DFT results

Calculations on an O atom (bonded to 3 In; 3.07 Å from the defect) at an O vacancy holding two H (charge 0; as two H on metals; the missing O was bonded to 4 In; nearest metals In at 2.0 Å, In at 2.2 Å, In at 2.3 Å, In at 2.6 Å and In at 3.7 Å) in amorphous-phase In₂O₃ with r2SCAN (remark: such values missed their lab check; a learned potential made the glass) yield an oxygen-17 quadrupolar coupling C_Q of 5.54 MHz and an electric-field-gradient (EFG) asymmetry η of 0.52.

With B2GP-PLYP-D3(BJ)//ωB97X-D3(BJ), we obtain for the RuH₂⁺ (isomerized) + CO + 2e⁻ channel in electron-impact ionization of gas-phase RuH₂(CO) (remark: not checked against measurements) a 0 K thermochemical limit for the reaction of 10.07 eV.

Calculations on Al at the bcc Mo Σ19 (116)[11̄0] symmetric tilt boundary (one solute atom per 0.61 nm²) with r2SCAN (remark: only its sign was checked against measurements) yield a solute-induced change in the work of separation per solute atom in the Rice-Wang model, solute staying where cleavage leaves it (negative = embrittling) of -0.51 eV and a work of separation with solute minus that without, per area (solute not moved to another surface site after cleavage) of -0.13 J/m2.

Calculations on the B_N defect in aluminum nitride (AlN) with DD-RSH-CAM yield a transition level ε(+3/+4) measured from the VBM of 2.03 eV, a transition level ε(+3/+4) measured down from the CBM of 4.37 eV, a transition level ε(0/+1) measured from the VBM of 2.62 eV, a transition level ε(0/+1) measured down from the CBM of 3.78 eV, a transition level ε(-1/0) measured from the VBM of 3.49 eV and a transition level ε(-1/0) measured down from the CBM of 2.91 eV.

Calculations on the gas-phase reaction Mo(NEtMe)4 → Mo(NHMe)(NEtMe)3 + C2H4 with r2SCAN-D4//PBE0-D3(BJ) (remark: not checked against measurements) yield a ΔH‡_298K for a single step of 264.8 kJ/mol.

With DD-RSH-CAM, we obtain for substitutional gadolinium in diamond-cubic germanium (remark: an unsure finite-size correction; not converged with the cell's size; spin-orbit coupling matters here, and is left out; may be too deep; a charge may not be stable; this method missed its lab check; 4f levels left out) a transition level ε(-1/0) measured from the VBM of 0.11 eV and a transition level ε(-1/0) measured down from the CBM of 0.60 eV.

Calculations on the Sn_Fe defect in ferrite (iron) with RPBE (remark: this method missed its lab check) yield a formation energy relative to the unstrained crystal at -1.5% hydrostatic volume strain of 196 meV, a formation energy relative to the unstrained crystal at +1.5% hydrostatic volume strain of -196 meV, a ΔE_f at -2% biaxial strain in the (110) plane of 320 meV, a ΔE_f at +2% biaxial strain in the (110) plane of -272 meV, a strain-induced shift in formation energy, uniaxial stress along [100], ε = -1% of 39 meV and a strain-induced shift in formation energy, uniaxial stress along [100], ε = +1% of -40 meV.

With transition-state theory on CCSD(T)//PBE0-D3(BJ), we obtain for the gas-phase reaction SiMe3(NHSiMe3) + NH3 → SiMe2(NH2)(NHSiMe3) + CH4 (remark: not checked against measurements; the barrier from the reactants' complex may be much higher) a common logarithm of the pseudo-unimolecular rate constant in s⁻¹ at 200 °C with the co-reactant at 100 Pa of -21.1, a common logarithm of the pseudo-unimolecular rate constant in s⁻¹ at 300 °C with the co-reactant at 100 Pa of -17.1 and a common logarithm of the pseudo-unimolecular rate constant in s⁻¹ at 400 °C with the co-reactant at 100 Pa of -14.2.